{"compound": "InGaAl2N4", "space_group": "I-4", "system": "As substituting for Al (site 1 of 2), 1 in 8", "method": "HSE06@PBE", "theoretical largest energy gap near the Fermi level [eV]": 1.355, "theoretical highest occupied to lowest unoccupied eigenvalue gap [eV]": 1.121}